First-principles data

Pb2Hg2Zn3Te7 (R3m) was studied in r2SCAN, where its calculated bandgap energy equals 0.8 eV.
Within HSE06, GeBi2Te4 (No. 166) (-0.5% uniaxial strain parallel to [0001]) is found to have a calculated bandgap energy of 1.0 eV. Experimentally, unstrained GeBi2Te4 (trigonal, R-3m) has a band gap of 0.19 eV.
Within HSE06, CaPdF6 (calcium palladium fluoride) (No. 225) ((111) biaxial strain, ε = +3%) is found to have a calculated bandgap energy of 4.3 eV.
BaCaS2O8 (R-3) was studied in HSE06, where its calculated bandgap energy equals 8.1 eV.